DFT results

| compound | system | functional | remark | result |
|---|---|---|---|---|
| amorphous InGaZnO4 (cooled at 3 K/ps) | O atom (neighbours Ga at 1.87 Å (which has 4 O), Ga at 1.88 Å (4 O), In at 2.21 Å (5 O)), defect-free, quenched sample 6, 1 eV broadening, energy scale calibrated to ZnO's measured peak | r²SCAN with a full core hole | not checked against measurements; a learned potential made the glass | peak absorption cross section at the oxygen K edge (1st peak out of 2) 0.91 Mb; maximum cross-section σ_max of O K-edge absorption peak 2 of 2 1.10 Mb |
| indium gallium oxide (amorphous, 2 In per 1 Ga) | O atom (neighbours Ga at 2.01 Å (which has 6 O), In at 2.07 Å (6 O), In at 2.11 Å (6 O)), undefected host, quenched structure no. 3, broadening width 1 eV, energies corrected to reproduce the experimental peak in ZnO | r²SCAN with half a core hole | not checked against measurements; a learned potential made the glass | peak absorption cross section at the oxygen K edge (1st peak out of 2) 0.83 Mb; maximum cross-section σ_max of O K-edge absorption peak 2 of 2 1.22 Mb |
| amorphous In-Ga-Zn oxide (In:Ga:Zn = 4:1:1) | O atom (neighbours Ga at 1.88 Å (which has 4 O), Zn at 1.93 Å (4 O), Zn at 2.00 Å (4 O), In at 2.39 Å (6 O)), defect-free, quenched sample 7, 1 eV broadening, energy scale calibrated to ZnO's measured peak | LAK with a full core hole on r²SCAN geometries | not checked against measurements; a learned potential made the glass | peak absorption cross section at the oxygen K edge (1st peak out of 4) 1.03 Mb; maximum cross-section σ_max of O K-edge absorption peak 2 of 4 0.95 Mb; O K-edge NEXAFS cross section at the 3rd of 4 maxima 0.61 Mb; photoabsorption cross-section σ at O K-edge peak 4 of 4 0.37 Mb |
| indium zinc oxide (amorphous, 1 In per 3 Zn) | O atom (neighbours Zn at 1.85 Å (which has 3 O), Zn at 1.89 Å (4 O), Zn at 1.89 Å (4 O); 3.74 Å from the defect) at an O vacancy (charge 0; the missing O was bonded to 1 In and 3 Zn; nearest metals Zn at 1.8 Å, Zn at 1.9 Å, In at 2.2 Å, Zn at 2.8 Å and Zn at 3.4 Å), convolved with a 1 eV broadening function, energies calibrated on the observed peak of ZnO | r²SCAN with half a core hole | not checked against measurements; a learned potential made the glass | peak absorption cross section at the oxygen K edge (1st peak out of 4) 0.91 Mb; maximum cross-section σ_max of O K-edge absorption peak 2 of 4 1.26 Mb; O K-edge NEXAFS cross section at the 3rd of 4 maxima 0.65 Mb; photoabsorption cross-section σ at O K-edge peak 4 of 4 0.48 Mb |
| amorphous Ga2O3 | O atom (neighbours Ga at 1.86 Å (which has 4 O), Ga at 1.89 Å (5 O), Ga at 1.92 Å (4 O)), defect-free, quenched sample 7, 1 eV broadening, energy scale calibrated to ZnO's measured peak | r²SCAN with a full core hole | not checked against measurements; a learned potential made the glass | peak absorption cross section at the oxygen K edge (1st peak out of 2) 1.21 Mb; maximum cross-section σ_max of O K-edge absorption peak 2 of 2 0.62 Mb |
| amorphous In-Ga-Zn oxide (In:Ga:Zn = 1:4:1) | O atom (neighbours Zn at 1.89 Å (which has 4 O), In at 2.01 Å (5 O), In at 2.12 Å (6 O)), defect-free, quenched sample 5, 1 eV broadening, energy scale calibrated to ZnO's measured peak | LAK with a full core hole on r²SCAN geometries | not checked against measurements; a learned potential made the glass | peak absorption cross section at the oxygen K edge (1st peak out of 4) 0.90 Mb; maximum cross-section σ_max of O K-edge absorption peak 2 of 4 0.81 Mb; O K-edge NEXAFS cross section at the 3rd of 4 maxima 0.51 Mb; photoabsorption cross-section σ at O K-edge peak 4 of 4 0.41 Mb |
| gallium zinc oxide (amorphous, 1 Ga per 1 Zn) | O atom (neighbours Ga at 1.88 Å (which has 4 O), Zn at 1.97 Å (4 O), Ga at 2.00 Å (6 O)), undefected host, quenched structure no. 7, broadening width 1 eV, energies corrected to reproduce the experimental peak in ZnO | LAK with a full core hole on r²SCAN geometries | not checked against measurements; a learned potential made the glass | peak absorption cross section at the oxygen K edge (1st peak out of 4) 1.30 Mb; maximum cross-section σ_max of O K-edge absorption peak 2 of 4 0.65 Mb; O K-edge NEXAFS cross section at the 3rd of 4 maxima 0.42 Mb; photoabsorption cross-section σ at O K-edge peak 4 of 4 0.38 Mb |
| gallium zinc oxide (amorphous, 1 Ga per 2 Zn) | O atom (neighbours Zn at 1.89 Å (which has 4 O), Zn at 1.92 Å (4 O), Zn at 2.00 Å (4 O), Zn at 2.13 Å (3 O); 3.31 Å from the defect) at an O vacancy (charge 0; the missing O was bonded to 1 Ga and 2 Zn; nearest metals Zn at 1.6 Å, Zn at 1.6 Å, Ga at 1.6 Å, Zn at 3.3 Å and Zn at 3.4 Å), convolved with a 1 eV broadening function, energies calibrated on the observed peak of ZnO | r²SCAN with half a core hole | not checked against measurements; a learned potential made the glass | peak absorption cross section at the oxygen K edge (1st peak out of 3) 0.99 Mb; maximum cross-section σ_max of O K-edge absorption peak 2 of 3 0.77 Mb; O K-edge NEXAFS cross section at the 3rd of 3 maxima 0.50 Mb |